Crystal; Space group; Case; experiment; Theory; Remark; Result
Pt3V; Fmmm; -; Pt3V (phase not stated): ordered moment = 1 μB (for V, 1.7 K, atomically ordered); TM; -; "density of states within about 0.4 eV of the Fermi level 0.900 states/eV per atom; spin polarisation near the Fermi level 26.56 %; largest spin moment on one atom 0.741 μB"
Ag2PtPd5; P2/m; -; -; DFT (r2SCAN); -; "mean distance from Pt to its 12 nearest neighbours 2.782 Å; mean distance from Pd to its 12 nearest neighbours 2.793 Å"
AlWO4; Cmmm; -4.5% strain applied along the [001] axis; -; DFT (PBEsol); -; computed band gap 0.00 eV
InGaPBi; P222_1; -; -; DFT (r2SCAN); -; "density 6.182 g/cm³; mean distance to the nearest neighbour 2.559 Å; lattice constant a 6.115 Å; lattice constant b 6.155 Å; lattice constant c 6.059 Å; mean distance from the Bi site to its 4 nearest neighbours 2.770 Å"
ZnPt5; C2/m; -; -; DFT (r2SCAN); -; volume 15.0 Å³/atom
NbFr2SeCl5; I4mm; +3% strain along the [001] axis, no transverse cell relaxation; -; r2SCANh; -; computed band gap 2.63 eV
ZnCuScMg; F-43m; -; -; rev-vdW-DF2; -; "density of states within about 0.2 eV of the Fermi level 0.537 states/eV per atom; mean Fermi velocity 5.283 10⁵ m/s"
GaTaHfC; P-3m1; (11-20) biaxial strain, ε = +1%; -; hybrid DFT (HSE06); -; computed band gap 0.00 eV
ordered Cd0.5Hg0.5S0.75Se0.25; Amm2; -; -; hybrid DFT (HSE06); -; mean electron mass 0.10 m_e
SnSi6C; Pm; (100) biaxial strain, ε = -1.5%; -; GFN1-xTB (tight binding); without LO-TO splitting; top optical phonon 623 cm-1
Pd7Y; Fm-3m; -; -; DFT (r2SCAN); -; energy of formation -0.46 eV/atom
ZnCs2GeTe4; I-42m; -; -; r2SCAN+SOC; -; volume 38.0 Å³/atom
Al2Cd2S2Se3; P-3m1; constrained to the Mg2Al2S2Se3 lattice; -; LDA (VWN); -; computed band gap 0.46 eV
Ga2Au2YSr; P-3m1; -; -; DFT (PBEsol); without LO-TO splitting; top optical phonon 190 cm-1
InAl4N3As2; I-4m2; -; -; DFT-LDA; -; lowest optical phonon at the zone centre (negative if imaginary) 29.01 cm⁻¹
ordered K1.5Rb0.5AuSb; Pm; -; -; MACE-MPA-0 (machine-learned potential); without LO-TO splitting; top optical phonon 177 cm-1
ordered Ga0.5Al0.5P; R3m; -; -; GFN1-xTB (tight binding); -; volume 21.9 Å³/atom
Y3MgN; Pm-3m; -; -; HSEsol; -; volume 22.7 Å³/atom
Ta2V3; Fmmm; -; -; DFT-LDA; doubtful: it includes the strain energy of another functional's geometry; energy of formation 0.07 eV/atom
HfMn2GeN4; Cm; -; -; DFT (PBEsol); not the ground state; volume 14.5 Å³/atom
PtPdK4H4; Cmmm; -; -; DFT (r2SCAN); doubtful; hole mass (harmonic mean over directions) 1.036 m_e
AgLaMgP2; Cm; -; -; DFT (PBEsol); -; volume 21.3 Å³/atom
V2Ba2O7; C2/m; -; -; vdW-DF-C09; -; energy of formation -3.11 eV/atom
ordered LuP0.75Sb0.25; Cmmm; -; -; hybrid DFT (HSE06); -; energy of formation -1.58 eV/atom